formula & system & theory & remark & in-plane IR intensity per cell (x + y) [km/mol] \\
\hline
α-cristobalite SiO2(101) with 4.9 single silanols per nm² & band of the C-H stretch of CH bonded to two C and Ru (mixed with the antisymmetric C-H stretch of CH3 bonded to C; one mode per cell) at the reacting site after the step O-H* + Ru(EtCp)(dmpd) → O-Ru(dmpd)* + EtCpH (dmpd = 2,4-dimethylpentadienyl), 1.6 nm² cell & DFT-PBEsol & not checked against measurements; the product may have lower forms; rough, from few k-points & 7.9 \\
fully OH-passivated Si(111) (one group on each first-layer atom) & band of the torsion of OH bonded to Si (the higher in wavenumber of 2 such; one mode per cell) at the reacting site after the step O-H* + MoO2Cl2 → O-MoO2Cl* + HCl, 1.2 nm² cell & DFT-PBEsol & not checked against measurements; an idealized termination; the product may have lower forms; rough, from few k-points & 230 \\